Simulation summary

Task: estimate the PET-MAD-S 1.6 (machine-learned potential) result for InTlFrCl3 [Cmmm].
Answer: highest zone-centre vibration of the computed cell 141.4 cm⁻¹